| Formula | Symmetry | System | Method | Remark | Result |
|---|---|---|---|---|---|
| rhombohedral Nb5C4N | R-3m, no. 166 | - | hybrid DFT (HSE06) | - | volume 10.9 Å³ per atom |
| monoclinic Mo2As3 | C2/m, no. 12 | - | DFT (PBEsol) | - | computed band gap 0.00 eV |
| rhombohedral In4BAs4Sb | R3m, no. 160 | - | TM | - | computed band gap 0.00 eV |
| tetragonal ZnGaAlS4 | I-4, no. 82 | under 1 GPa | GLLB-SC | - | hole mass (harmonic mean over directions) 0.571 m_e |
| orthorhombic V3Co4Si | Pmmm, no. 47 | - | SOGGA | doubtful: it includes the strain energy of another functional's geometry | energy of formation -0.27 eV per atom |
| orthorhombic InGa3AsSb3 | Amm2, no. 38 | - | PET-OMat-S (machine-learned potential) | - | shear modulus (Hill average) 26.31 GPa; Young's modulus (Hill average) 65.96 GPa; Poisson's ratio (Hill average) 0.254; Vickers hardness (empirical estimate) 3.972 GPa; longitudinal speed of sound in a polycrystal 3.877 km/s; transverse speed of sound in a polycrystal 2.227 km/s |
| trigonal Pb3Ge3S2Se4 | P-3m1, no. 164 | - | optB88-vdW | doubtful: it includes the strain energy of another functional's geometry | energy of formation -0.43 eV per atom |
| cubic Rb2MgCdF6 | Fm-3m, no. 225 | -1% biaxial strain parallel to (001) | DFT (PBEsol) | - | energy relative to the unstrained cell 1.375 meV/atom; mean in-plane stress, positive in tension -1.442 GPa |
| tetragonal HfTiRhAu3 | P4mm, no. 99 | - | BLYP | - | density of states within about 0.2 eV of the Fermi level 0.826 states/eV per atom |
| triclinic W2MoSe3STe2 | P1, no. 1 | P1 chemical order, 46% hetero-pairs | M06-SX | - | computed band gap 1.52 eV |
| trigonal In3AlP2Sb2 | P3m1, no. 156 | +1% biaxial strain parallel to (10-10) | mTASK | doubtful: so small a gap may close between the k-points | median energy of the optical transitions 4.440 eV |
| orthorhombic KNbO3 | - | sheared by +4.5% between the [001] and [100] axes | DFT (LDA) | doubtful: the cells may differ in a second way, such as a distortion that only some of them made, so their differences needn't come from the stated change | computed band gap 2.27 eV |
| monoclinic CeAs5 | P21/m, no. 11 | - | PET-OMat-S (machine-learned potential) | - | volume 23.2 Å³ per atom |
| C2I6Se | P21/m | at 3 GPa | GW (G0W0 from r²SCAN) | doubtful | computed band gap 0.24 eV |
| rhombohedral USn | R-3m, no. 166 | - | DFT (r2SCAN) | - | density of states within about 0.2 eV of the Fermi level 1.291 states/eV per atom; mean Fermi velocity 3.454 10⁵ m/s; spin polarisation near the Fermi level 64.38 %; largest spin moment on one atom 2.122 μB |
| hexagonal SnHg2F6 | P-62m, no. 189 | - | SevenNet-0 (machine-learned potential) | - | elastic constant C11 19.59 GPa; elastic constant C12 28.82 GPa; elastic constant C13 37.28 GPa; elastic constant C33 96.52 GPa; elastic constant C44 20.09 GPa |